Computed values

MgSe2Zn (P-4m2), cadmium dopant on a magnesium site (CdMg), ordered alloy by HSE06 → nearest-neighbour Cd–Se distance, charge state 0 2.60 Å, distance of the Cd atom from the lattice site, charge 0 0.01 Å
MgSe8Zn7 (F-43m), cadmium dopant on a magnesium site (CdMg), ordered alloy by DD-RSH-CAM → nearest-neighbour Cd–Se distance, charge state 0 2.59 Å, distance of the Cd atom from the lattice site, charge 0 0.02 Å